Au3In2Bi2 [C2/m], (110) surface, 12.2 Å film by optB88-vdW => density of electronic states g(E) within roughly 0.2 eV on either side of the Fermi level 0.408 states/eV per atom